Calculated properties

compound, theory, r(Mo···N) of the scissile bond in the transition structure [Å], TS imaginary mode frequency with a frozen slab (absolute value) [1/cm], q_Bader(ads) at the TS [e], ZPVE correction to the forward barrier height [eV]
dissociation of Mo(NH3)P(PF3)3* into MoP(PF3)3* and NH3* on Mo/N-terminated β-Mo2N(001), rev-vdW-DF2, 2.75, 198, -1.12, -0.06